DFT results

When Hf3VSi2 (No. 65) is calculated with r²SCAN+rVV10 (remark: doubtful: the average over energy may be far from the value at the Fermi level itself, and can even change the other way), the electronic DOS in a window of about ±0.4 eV centered on the Fermi energy is 0.635 states/eV per atom.
When Mo3RhPt2 (P4/mmm) is calculated with DFT-PBEsol, the stiffness matrix element C33 is 500.9 GPa, the stiffness matrix element C44 is 203.2 GPa, the intraband plasma frequency ω_p (isotropic average) is 5.914 eV, the ab-plane unscreened plasma frequency is 6.375 eV, the unscreened plasma frequency along c is 4.863 eV and the bulk resistivity × MFP, directional mean is 8.949 10⁻¹⁶ Ω m².